First-principles data

Compound & Symmetry & System & Method & Result \\
\hline
MgCdInBi & Pmmm & -2.4% uniaxial strain along [001] & LDA & computed band gap 0.00 eV \\
NaAuZn2Sn intermetallic & I4mm & fixed SrAuZn2Sn cell & LDA & computed band gap 0.00 eV \\
yttrium gallium arsenide YGaAs2 & P-4m2 & - & GGA-PBEsol & average volume per atom 27.7 Å3/atom \\
Ca2Pd3Cu intermetallic & R-3m & - & LDA & formation energy from the elements -0.65 eV atom⁻¹ \\